DD-RSH-CAM gives the O_i defect in BaAs2O6 (space group #15) a trap level E_t − E_v (+2/+1) of 1.55 eV, a trap depth E_c − E_t (+2/+1) of 5.60 eV, a trap level E_t − E_v (+1/0) of 3.25 eV, a trap depth E_c − E_t (+1/0) of 3.91 eV, a trap level E_t − E_v (0/−2) of 3.92 eV and a trap depth E_c − E_t (0/−2) of 3.23 eV.
r2SCAN gives the (10-11) face of Zr6ON (space group #155) (outermost layer Zr, subsurface N, Zr and Zr and, on the other side, outermost layer Zr, subsurface O) an average surface formation energy of 1.98 J/m^2 and a mean tensile surface stress averaged over in-plane directions of 1.9 N/m.
r2SCAN+rVV10 with HSE06 band edges predicts that the F_Te defect in ordered ZnTe0.5Se0.5 (space group #122) (Δμ at the growth limit of lowest defect ΔH_f) has a formation energy (charge +1, Fermi level at VBM) of 0.42 eV, a formation energy (charge 0, Fermi level at VBM) of 2.39 eV, a formation energy (charge -1, Fermi level at VBM) of 3.31 eV, a formation energy (charge -2, Fermi level at VBM) of 5.98 eV and a formation energy (charge -3, Fermi level at VBM) of 8.74 eV.
r2SCAN+U predicts that the (10-2) face of Sr2GaWO6 (space group #14) (outermost layer half a layer of Ga, subsurface O) has a site-projected magnetic moment of the outermost W atoms of 0.00 Bohr magnetons.